Calculated properties

With r2SCAN+rVV10 on rescaled r2SCAN geometries, we obtain for F bound to the Si vacancy in tetragonal MoSi₂ (space group I4/mmm) (F with 1 Mo and 4 Si neighbors) (remark: not checked against measurements) a binding energy E_b between the vacancy and the F interstitial (zero-point vibrations omitted, positive if binding is favourable) of 4.28 eV and a F–vacancy binding energy (relative to interstitial F, positive for attraction, with r2SCAN ZPE correction) of 4.31 eV. Calculations on F bound to the Ir vacancy in orthorhombic IrSi (space group Pnma) (F with 1 Si and 1 Ir neighbors) with RPBE on rescaled r2SCAN geometries (remark: not checked against measurements) yield a binding energy E_b between the vacancy and the F interstitial (zero-point vibrations omitted, positive if binding is favourable) of 2.30 eV and a F–vacancy binding energy (relative to interstitial F, positive for attraction, with r2SCAN ZPE correction) of 2.29 eV. Calculations on F trapped at a vacancy in Au (space group Fm-3m) (F next to 12 Au) with RPBE on rescaled r2SCAN geometries (remark: not checked against measurements; it has a very soft mode at the vacancy, so its vibrations are rough) yield a F–vacancy binding energy (relative to interstitial F, positive for attraction, with r2SCAN ZPE correction) of 1.22 eV. With RPBE on rescaled r2SCAN geometries, we obtain for F bound to the B vacancy in hexagonal HfB₂ (space group P6/mmm) (F with 3 Hf and 4 B neighbors) (remark: not checked against measurements) a binding energy E_b between the vacancy and the F interstitial (zero-point vibrations omitted, positive if binding is favourable) of 3.12 eV and a F–vacancy binding energy (relative to interstitial F, positive for attraction, with r2SCAN ZPE correction) of 3.12 eV.